Calculated properties

Measurements on Na2O (α, cubic) find a formation enthalpy of -418 kJ/mol, or -1.44 eV/atom (298 K). sodium oxide (R-3m) was studied in SevenNet-0 (machine-learned potential), where its formation energy equals -1.2 eV/atom.
Within r²SCAN, Y3Ge7 (Cmmm) is found to have a formation energy of -0.5 eV/atom.
FePt<sub>5</sub>Zn<sub>4</sub> (P4/mmm) was studied in MACE-MPA-0 (machine-learned potential), where its formation energy equals -0.5 eV/atom.
ordered AgAl<sub>0.5</sub>Ga<sub>0.5</sub>Se<sub>2</sub> (I-4) was studied in PET-MAD-S 1.6+D3(BJ) (machine-learned potential), where its formation energy equals -0.6 eV/atom.
Within GGA-PBEsol, Sc2Al3P3S3 (Pmm2) is found to have a formation energy of -1.0 eV/atom.
MnFeSi<sub>2</sub> (P4/mmm) was studied in WC (remark: doubtful: it includes the strain energy of another functional's geometry), where its formation energy equals -0.5 eV/atom.
InGa<sub>6</sub>As<sub>3</sub>Sb<sub>4</sub> (R3m) was studied in N12, where its formation energy equals -0.2 eV/atom.
BiSeBr (P3m1) was studied in PET-OMat-S+D3(BJ) (machine-learned potential), where its formation energy equals -0.7 eV/atom.